PET-OMat-S (machine-learned potential) run on tetragonal Zr3HfO8 (P-4m2), (001)-plane biaxial strain: -1% finished: volume = 11.3 A^3/atom